According to PBEsol+U, neutral V_Ba (site 2 of 2) in trigonal Ba3Ti2SnO9 (P-3m1) (cell size N_atoms = 30) has a total magnetic moment per cell of 1.996 μ_B and a largest atomic spin magnetic moment of 0.508 μ_B.